Calculated properties

triclinic C$_{11}$H$_9$CuIN$_3$O (P$\bar{1}$, No. 2), electron carriers
functional: HSE06 + spin-orbit coupling
highest power factor over relaxation time (600 K): 5.7 ×10¹⁰ W/(m K² s)
highest power factor over relaxation time (900 K): 5.3 ×10¹⁰ W/(m K² s)

monoclinic Sr$_5$Ga$_6$O$_{14}$ (P2$_1$/c, No. 14), p-type carriers
functional: r2SCAN + spin-orbit coupling
remark: The holes are so heavy that they may hop rather than move in bands, which the calculation assumes
highest power factor over relaxation time (300 K): 3.9 ×10¹⁰ W/(m K² s)
highest power factor over relaxation time (600 K): 3.6 ×10¹⁰ W/(m K² s)
highest power factor over relaxation time (900 K): 3.8 ×10¹⁰ W/(m K² s)

monoclinic Y$_2$Ti$_4$O$_{11}$ (C2/c, No. 15), p-type carriers
functional: r2SCAN + spin-orbit coupling
remark: The holes are so heavy that they may hop rather than move in bands, which the calculation assumes
highest power factor over relaxation time (300 K): 11 ×10¹⁰ W/(m K² s)
highest power factor over relaxation time (600 K): 16 ×10¹⁰ W/(m K² s)
highest power factor over relaxation time (900 K): 17 ×10¹⁰ W/(m K² s)

rhombohedral CaBi$_2$Te$_4$ (R$\bar{3}$m, No. 166), p-type carriers
functional: HSE06 + spin-orbit coupling
highest power factor over relaxation time (900 K): 11 ×10¹⁰ W/(m K² s)

rhombohedral Ba$_3$V$_2$Se$_8$ (R$\bar{3}$m, No. 166), p-type carriers
functional: HSE06 + spin-orbit coupling
highest power factor over relaxation time (300 K): 7.0 ×10¹⁰ W/(m K² s)

Ba2Zn2Sb2O (P63/mmc), electrons
functional: HSE06 + spin-orbit coupling
highest power factor over relaxation time (300 K): 12 ×10¹⁰ W/(m K² s)
highest power factor over relaxation time (600 K): 31 ×10¹⁰ W/(m K² s)
highest power factor over relaxation time (900 K): 55 ×10¹⁰ W/(m K² s)

AgCu3In4Te8 (P1), electrons
functional: HSE06 + spin-orbit coupling
highest power factor over relaxation time (600 K): 15 ×10¹⁰ W/(m K² s)
highest power factor over relaxation time (900 K): 29 ×10¹⁰ W/(m K² s)

hexagonal NaNbSe$_2$ (P6$_3$/mmc, No. 194), p-type carriers
functional: HSE06 + spin-orbit coupling
highest power factor over relaxation time (600 K): 25 ×10¹⁰ W/(m K² s)
highest power factor over relaxation time (900 K): 43 ×10¹⁰ W/(m K² s)

Cu2HgGeTe2S2 (Fmm2), holes
functional: HSE06 + spin-orbit coupling
highest power factor over relaxation time (with a coefficient of at least 100 microvolt per K, 300 K): 7.4 ×10¹⁰ W/(m K² s)

Ag2TiO3 (C2/c), holes
functional: HSE06 + spin-orbit coupling
highest power factor over relaxation time (600 K): 15 ×10¹⁰ W/(m K² s)
highest power factor over relaxation time (900 K): 17 ×10¹⁰ W/(m K² s)

Mg6PdO8 (Fm-3m), holes
functional: HSE06 + spin-orbit coupling
remark: The holes are so heavy that they may hop rather than move in bands, which the calculation assumes
highest power factor over relaxation time (300 K): 12 ×10¹⁰ W/(m K² s)
highest power factor over relaxation time (600 K): 18 ×10¹⁰ W/(m K² s)
highest power factor over relaxation time (900 K): 24 ×10¹⁰ W/(m K² s)

monoclinic Sr$_2$Te$_3$O$_8$ (C2/c, No. 15), p-type carriers
functional: r2SCAN + spin-orbit coupling
remark: The holes are so heavy that they may hop rather than move in bands, which the calculation assumes
highest power factor over relaxation time (300 K): 5.0 ×10¹⁰ W/(m K² s)
highest power factor over relaxation time (600 K): 3.7 ×10¹⁰ W/(m K² s)
highest power factor over relaxation time (900 K): 4.0 ×10¹⁰ W/(m K² s)

CaZnGe (P-6m2), holes
functional: HSE06 + spin-orbit coupling
highest power factor over relaxation time (900 K): 7.8 ×10¹⁰ W/(m K² s)

triclinic C$_{14}$H$_{16}$N$_2$O$_8$Zn (P$\bar{1}$, No. 2), p-type carriers
functional: HSE06 + spin-orbit coupling
highest power factor over relaxation time (900 K): 53 ×10¹⁰ W/(m K² s)

rhombohedral Hg$_5$Te$_4$Se (R3m, No. 160), electron carriers
functional: r2SCAN + spin-orbit coupling
remark: The undoped crystal's own electrons and holes change the coefficient by 10 μV/K or more up to 10¹⁹ per cm³ at 300 K, up to 10¹⁹ at 600 K and up to 10²⁰ at 900 K, and the second set's often at heavier doping and lower temperature too. Those values hang on the overlap, and on giving electrons and holes the same relaxation time. r2SCAN can close a real gap. HSE06 gives these bands no gap
highest power factor over relaxation time (with a coefficient of at least 100 microvolt per K, 600 K): 4.5 ×10¹⁰ W/(m K² s)

rhombohedral As$_2$Te$_2$S (R$\bar{3}$m, No. 166), electron carriers
functional: HSE06 + spin-orbit coupling
highest power factor over relaxation time (with a coefficient of at least 100 microvolt per K, 600 K): 56 ×10¹⁰ W/(m K² s)

Sr5Bi2Te2S6 (P-3m1), holes
functional: r2SCAN + spin-orbit coupling
remark: The undoped crystal's own electrons and holes change the coefficient by 10 μV/K or more up to 10¹⁸ per cm³ at 600 K and up to 10¹⁹ at 900 K, and the second set's often at heavier doping and lower temperature too. Those values, of which some even have their sign reversed, hang on the gap, and on giving electrons and holes the same relaxation time. r2SCAN usually makes a gap too narrow. HSE06 gives these bands a gap of 0.61 eV
highest power factor over relaxation time (300 K): 1.5 ×10¹⁰ W/(m K² s)
highest power factor over relaxation time (600 K): 2.6 ×10¹⁰ W/(m K² s)
highest power factor over relaxation time (900 K): 3.7 ×10¹⁰ W/(m K² s)

monoclinic As$_2$Se$_2$S (C2/m, No. 12), electron carriers
functional: HSE06 + spin-orbit coupling
highest power factor over relaxation time (with a coefficient of at least 100 microvolt per K, 900 K): 38 ×10¹⁰ W/(m K² s)

triclinic Ba$_3$SrCa$_2$W$_2$O$_{12}$ (P1, No. 1), electron carriers
functional: r2SCAN + spin-orbit coupling
highest power factor over relaxation time (900 K): 44 ×10¹⁰ W/(m K² s)

trigonal W$_3$MoTe$_6$Se$_2$ (P3m1, No. 156), p-type carriers
functional: r2SCAN + spin-orbit coupling
remark: The undoped crystal's own electrons and holes change the coefficient by 10 μV/K or more up to 10¹⁹ per cm³ at 300 K, up to 10¹⁹ at 600 K and up to 10²⁰ at 900 K, and the second set's often at heavier doping and lower temperature too. Those values, of which some even have their sign reversed, hang on the gap, and on giving electrons and holes the same relaxation time. r2SCAN usually makes a gap too narrow. HSE06 gives these bands a gap of 0.30 eV
highest power factor over relaxation time (with a coefficient of at least 100 microvolt per K, 600 K): 5.6 ×10¹⁰ W/(m K² s)

tetragonal AgCuCdSnSe$_4$ (I$\bar{4}$, No. 82), p-type carriers
functional: HSE06 + spin-orbit coupling
highest power factor over relaxation time (300 K): 8.9 ×10¹⁰ W/(m K² s)
highest power factor over relaxation time (600 K): 31 ×10¹⁰ W/(m K² s)
highest power factor over relaxation time (900 K): 54 ×10¹⁰ W/(m K² s)

orthorhombic Sr$_2$CaAsN (Imma, No. 74), p-type carriers
functional: HSE06 + spin-orbit coupling
highest power factor over relaxation time (300 K): 6.0 ×10¹⁰ W/(m K² s)
highest power factor over relaxation time (600 K): 22 ×10¹⁰ W/(m K² s)
highest power factor over relaxation time (900 K): 41 ×10¹⁰ W/(m K² s)

tetragonal Hg$_2$GeSiAs$_4$ (I$\bar{4}$, No. 82), p-type carriers
functional: HSE06 + spin-orbit coupling
highest power factor over relaxation time (with a coefficient of at least 100 microvolt per K, 300 K): 4.6 ×10¹⁰ W/(m K² s)
highest power factor over relaxation time (with a coefficient of at least 100 microvolt per K, 600 K): 23 ×10¹⁰ W/(m K² s)

CsCa(N3)3·H2O (P-1), holes
functional: HSE06 + spin-orbit coupling
remark: The holes are so heavy that they may hop rather than move in bands, which the calculation assumes
highest power factor over relaxation time (600 K): 7.4 ×10¹⁰ W/(m K² s)
highest power factor over relaxation time (900 K): 8.8 ×10¹⁰ W/(m K² s)

rhombohedral Bi$_3$AsTe$_6$ (R3m, No. 160), p-type carriers
functional: r2SCAN + spin-orbit coupling
remark: The undoped crystal's own electrons and holes change the coefficient by 10 μV/K or more up to 10¹⁹ per cm³ at 300 K, up to 10²⁰ at 600 K and up to 10²⁰ at 900 K, and the second set's often at heavier doping and lower temperature too. Those values, of which some even have their sign reversed, hang on the gap, and on giving electrons and holes the same relaxation time. r2SCAN usually makes a gap too narrow. HSE06 gives these bands a gap of 0.07 eV
highest power factor over relaxation time (300 K): 12 ×10¹⁰ W/(m K² s)
highest power factor over relaxation time (600 K): 19 ×10¹⁰ W/(m K² s)

rhombohedral Sb$_2$Se$_2$S (R$\bar{3}$m, No. 166), electron carriers
functional: r2SCAN + spin-orbit coupling
remark: The undoped crystal's own electrons and holes change the coefficient by 10 μV/K or more up to 10¹⁸ per cm³ at 300 K, up to 10¹⁹ at 600 K and up to 10¹⁹ at 900 K, and the second set's often at heavier doping and lower temperature too. Those values, of which some even have their sign reversed, hang on the gap, and on giving electrons and holes the same relaxation time. r2SCAN usually makes a gap too narrow. HSE06 gives these bands a gap of 0.18 eV
highest power factor over relaxation time (with a coefficient of at least 100 microvolt per K, 600 K): 7.7 ×10¹⁰ W/(m K² s)

orthorhombic SrAl$_2$S$_4$ (Fddd, No. 70), p-type carriers
functional: r2SCAN + spin-orbit coupling
highest power factor over relaxation time (900 K): 19 ×10¹⁰ W/(m K² s)

hexagonal Zr$_2$NiP$_2$ (P6$_3$/mmc, No. 194), electron carriers
functional: HSE06 + spin-orbit coupling
highest power factor over relaxation time (300 K): 4.9 ×10¹⁰ W/(m K² s)

hexagonal YScO$_3$ (P6$_3$cm, No. 185), p-type carriers
functional: HSE06 + spin-orbit coupling
highest power factor over relaxation time (600 K): 24 ×10¹⁰ W/(m K² s)
highest power factor over relaxation time (900 K): 26 ×10¹⁰ W/(m K² s)

triclinic CuP$_{10}$ (P$\bar{1}$, No. 2), electron carriers
functional: r2SCAN + spin-orbit coupling
remark: The undoped crystal's own electrons and holes change the coefficient by 10 μV/K or more up to 10¹⁸ per cm³ at 900 K, and the second set's often at heavier doping and lower temperature too. Those values hang on the gap, and on giving electrons and holes the same relaxation time. r2SCAN usually makes a gap too narrow. HSE06 gives these bands a gap of 1.67 eV
highest power factor over relaxation time (900 K): 26 ×10¹⁰ W/(m K² s)

hexagonal YNbN$_2$ (P6$_3$/mmc, No. 194), electron carriers
functional: r2SCAN + spin-orbit coupling
remark: The undoped crystal's own electrons and holes change the coefficient by 10 μV/K or more up to 10¹⁹ per cm³ at 300 K, up to 10¹⁹ at 600 K and up to 10²⁰ at 900 K, and the second set's often at heavier doping and lower temperature too. Those values, of which some even have their sign reversed, hang on the gap, and on giving electrons and holes the same relaxation time. r2SCAN usually makes a gap too narrow. HSE06 gives these bands a gap of 0.35 eV
highest power factor over relaxation time (600 K): 29 ×10¹⁰ W/(m K² s)